Simulation summary

wurtzite AlSb (P63mc), C on Sb's site by HSE06 => transition level above valence band (0/-1) 0.05 eV, transition level below conduction band (0/-1) 1.59 eV
SrSiO3 (Pm-3m), N on O's site, in the growth that favours it most by r2SCAN with HSE06 band edges => formation energy with Fermi level in mid gap 2.24 eV
ZnAlAsS (R3m), Pm on Zn's site by HSE06 (remark: further charges may be stable; 4f levels left out) => transition level above valence band (+1/-1) 2.23 eV, transition level below conduction band (+1/-1) 0.04 eV
C10H18Cu2N4O10 (P-1, #2), (01-1) surface plane, H termination above H, a half layer of H and N, from the bulk band edges by HSE06 => ionization energy 6.2 eV
xilingolite (Pb3Bi2S6), (010) surface plane, Pb3Bi2S6 termination above Pb3Bi2S6 by r2SCAN+rVV10 => tensile surface stress averaged over directions 0.2 N/m
molybdenum sulfide selenide (MoSeS) (P-6m2, #187), Se-on-Mo antisite (Se(Mo)), crystallographic site 1a located at 0, 0, 0 by DD-RSH-CAM (remark: further charges may be stable) => transition level above valence band (0/-1) 0.67 eV, transition level below conduction band (0/-1) 0.34 eV
Heusler Co2HfAl, (100) surface plane, a half layer of Co termination above HfAl by r2SCAN => work function 4.2 eV
Na2BeB2O5 (C2/c), Si on B's site, in the growth that favours it most by r2SCAN with HSE06 band edges => formation energy with Fermi level in mid gap 0.82 eV
ordered ZnSe0.75S0.25 (R3m, #160), F at the S position (F(S)), defect formation energy minimized over growth conditions by r2SCAN with HSE06 band edges => formation energy with Fermi level in mid gap 1.07 eV
ordered Mg0.75Cd0.25Te (P-43m, #215), Mg-on-Cd antisite (Mg(Cd)), defect formation energy minimized over growth conditions by r2SCAN+rVV10 with HSE06 band edges => formation energy with Fermi level at valence band top (charge +2) 0.91 eV, formation energy with Fermi level at valence band top (charge 0) -0.01 eV
CaTiTeO6 (P312, #149), Li at the Ca position (Li(Ca)), defect formation energy minimized over growth conditions by r2SCAN with HSE06 band edges => formation energy with Fermi level at valence band top (charge +2) 1.81 eV, formation energy with Fermi level at valence band top (charge 0) 2.80 eV, formation energy with Fermi level at valence band top (charge -1) 3.88 eV
V0.25Ge0.75O2 (P42/mnm), random alloy by r2SCAN+U => energy of formation -2.1 eV/atom